First-principles data

* ordered MgGe0.5Si0.5N2 in I-4, at 2.5 GPa: GGA-PBEsol volumetric change -1.445 %
* ReS2Se2W in P-6m2, at 2 GPa: PBE+D3(BJ) volumetric change -3.523 %
* GaB2N2As in P3m1, at 7.5 GPa: GGA-PBEsol volumetric change -3.631 %
* AlC2ScZn in P-4m2, at 8 GPa: GGA-PBEsol volumetric change -5.545 %
* Co4NiRh in P3m1, at 2 GPa: GGA-PBEsol volumetric change -0.815 %
* C2CuO6Sb in R-3, at 4.5 GPa: GGA-PBEsol volumetric change -4.498 %
* ordered InP0.5Sb0.5 in P3m1, at 3 GPa: LDA volumetric change -4.724 %
* AsB6N5 in R32, at 4.5 GPa: rev-vdW-DF2 volumetric change -8.982 %
* Al2InP3 in P3m1, at 4 GPa: GGA-PBE volumetric change -4.755 %
* AlBN2 in P-3m1, at 0.5 GPa: PBE+D3(BJ) volumetric change -2.088 %
* ordered Hf0.4Zr0.6O2 in R-3m, at 2.5 GPa: GGA-PBE volumetric change -1.005 %
* F4LiSc in R-3m, at 7.5 GPa: GGA-PBE volumetric change -9.359 %